crystal  symmetry  system  method  remark  result
Hg5SSe4  R3m  -  PET-MAD-S 1.6 (machine-learned potential)  -  bulk modulus 47 GPa
CdZn5O6  P3m1  Fe substituting for Zn (site 1 of 5), 1 in 15  GGA-PBEsol  doubtful: it includes the strain energy of another functional's geometry  substitution energy 0.81 eV